DFT results

Calculations on SrZn<sub>2</sub>P<sub>2</sub> (space group P-3m1) with DFT (r2SCAN) yield a D<sub>calc</sub> of 4.55 g/cm^3, an energy above the lowest-energy combination of other phases of -98 meV atom⁻¹ and a cohesion energy of 3.14 eV per atom.